DFT results

Formula; System; Method; Remark; C_Q(⁷¹Ga) [MHz]
InGaZnO4 (amorphous, low density, 5.24 g/cm³); "Ga atom (bonded to 4 O; 3.07 Å from the defect) at an O vacancy (charge +2; the missing O was bonded to 2 Ga and 1 Zn; nearest metals Zn at 2.8 Å, Ga at 3.0 Å, Ga at 3.1 Å, Ga at 3.1 Å and Zn at 3.1 Å)"; LAK on r2SCAN geometries; "such values missed their lab check; a learned potential made the glass; includes a lasting rearrangement of the glass"; 22.4